{"compound": "La3BiO7", "space_group": "Cmcm", "system": "electron carriers", "method": "r2SCAN + spin-orbit coupling", "highest power factor normalised by the relaxation time at 300 K [×10¹⁰ W/(m K² s)]": 3.6, "highest power factor normalised by the relaxation time at 600 K [×10¹⁰ W/(m K² s)]": 9.4, "highest power factor normalised by the relaxation time at 900 K [×10¹⁰ W/(m K² s)]": 16}